Computed values

orthorhombic LaZnAl(110) surface (Pnma), 7.9 Å film | PBEsol | surface energy: 1.38 J/m2
orthorhombic MgHg2SSe2(110) surface (Cmc21), 12.6 Å film | LDA (remark: doubtful: it includes the strain energy of another functional's geometry) | surface energy: 0.42 J/m2
tetragonal CaAg2GaS4(100) surface (I-42m), 16.9 Å film | HISS (remark: doubtful: it includes the strain energy of another functional's geometry) | surface energy: 0.38 J/m2
trigonal Ga3N2P(10-10) surface (P31m), 15.3 Å film | PET-OMat-S (machine-learned potential) | surface energy: 0.44 J/m2
rhombohedral YHfP2(11-20) surface (R-3m), 7.6 Å film | r2SCAN+SOC | surface energy: 1.61 J/m2
V2CGe MAX phase(11-20) surface, 4.5 Å film | PBEsol | surface energy: 2.75 J/m2
hexagonal diuranium trinitride(0001) surface, 11.3 Å film | PBEsol+SOC | surface energy: 1.31 J/m2
monoclinic Fe2Ni5(110) surface (C2/c), 8.0 Å film | HSE12s (remark: doubtful: it includes the strain energy of another functional's geometry) | surface energy: 1.55 J/m2